Computed values

[DFT (LDA)] Ba₂AuP (space group Fm-3m): harmonic mean of the directional hole effective masses = 0.195 m_0
[DFT-r2SCAN] Pt₃Se₄Te₂, In replacing Pt (next to 3 Se and 3 Te) in a sheet, 1 of 9 replaced: a-axis length = 3.749 angstrom, b lattice parameter = 19.89 angstrom, thickness between the outermost atoms = 3.065 angstrom, mean distance between the dopant and its 6 nearest neighbours = 2.854 angstrom, change in the in-plane area per atom = -0.585 %
[MACE-MPA-0 (machine-learned potential)] Zr₂PdPt₃Si₄ (space group C222): isotropic shear modulus μ (Hill approximation) = 53.27 GPa, polycrystalline Young's modulus (Hill) = 145.4 GPa, frequency of the highest optical mode at Γ in the computed cell = 478.3 cm⁻¹, Poisson's ratio νH in the Hill approximation = 0.365, longitudinal sound speed in the polycrystalline material = 4.934 km s⁻¹, transverse elastic wave velocity in the polycrystal = 2.274 km s⁻¹
[DFT-r2SCAN] HfNiGe (10-10) surface (space group P6₃mc), film thickness 10.6 Å: surface energy σ = 2.38 J m-2
[r2SCAN+D3(BJ)-ATM] MgV₂O₄ (space group I4₁/amd), Li replacing vanadium, 1 of 8 replaced (remark: doubtful: the reference from which the result counts may be unsound): substitutional energy = 0.27 eV
[DFT-PBEsol] YAgCu (space group I4mm), Ca replacing Y, 1 of 9 replaced: DOS near EF (about ±0.4 eV) = 0.419 states/eV per atom
[SevenNet-0 (machine-learned potential)] PrCo₂Si₂ (100) surface (space group I4/mmm), film thickness 5.8 Å: surface energy σ = 1.50 J m-2
[r2SCAN+D3(BJ)] TaPt₃Se₈ (space group P-3m1), Cl replacing Se (site 2 of 4), 1 of 24 replaced: substitutional energy = 0.35 eV
[DFT-r2SCAN] Na₂HSI (space group P2₁/m), Cl replacing S, 1 of 8 replaced: net spin magnetic moment per cell = 1 μB
[DFT-r2SCAN] Li14Cu2O9 (space group P-3): calculated band gap Eg = 0.00 eV
[SevenNet-l3i5 (machine-learned potential)] Sr3MgIn (space group Cmcm), (001) surface, 8.7 Å film: surface energy σ = 0.24 J m-2
[TPSS] rutile SnO2 (space group P42/mnm), Ge substituting for O, 25% Ge: optical reflectance for 589 nm light = 37.90 %, extinction coefficient at 589 nm = 1.929, refractive index n (λ = 193 nm) = 1.697, extinction coefficient at 193 nm = 1.173